Within rev-vdW-DF2//r²SCAN+rVV10, the etch step (*Ge)2GeCl2 → the surface without it + GeCl2(g) (GeCl2 leaving; once the site has reacted with 1 HCl) on H-terminated Ge(100)-(2×1) (one H per dimer atom) (simulation cell of 1.28 nm²) (remark: r2SCAN+rVV10 missed its lab check on barriers; the saddle may be that of another motion) is found to have an activation barrier of 1.46 eV, a reverse barrier (from the adsorbed products) of 0.07 eV and an overall barrier (largest rise from any state to a later one, desorption included) of 1.96 eV.